crystal	space group	system	functional	calculated bandgap [eV]
(11-20)-oriented Ru<sub>5</sub>Pt surface	No. 187	6.8 Å film	HSE06 hybrid DFT	0.00